Simulation summary

Crystal & Symmetry & Theory & Remark & Largest atomic magnetic moment [μ_B] & μ$_{0M}$ [T] & Magnitude of the spin polarization at the Fermi level [%] & min(E$_{non}$-FM) − E$_{FM}$ [meV per magnetic atom] \\
\hline
BOTi$_3$ & Cmcm & DFT-r2SCAN & - & 0.76 & 0.00 & 0.00 & -67 \\
Be$_8$FePd$_7$ & I4$_1$32 & DFT-r2SCAN & the magnetic order is undecided & 2.13 & 0.00 & 0.00 & -1 \\